First-principles data

| Compound | Space group | Case | Theory | Result |
|---|---|---|---|---|
| tetragonal Mg2BaGe2 | I4/mmm | Li_Mg center, substitution level 1/10 | optB88-vdW | electronic DOS in a window of about ±0.4 eV centered on the Fermi energy 0.308 states/eV per atom |
| triclinic TeBr4 | P-1 | Li_i⁰ center, cell size N_atoms = 30 | LDA | net spin magnetisation per cell 1 Bohr magnetons; largest local magnetic moment (spin contribution) 0.447 Bohr magnetons |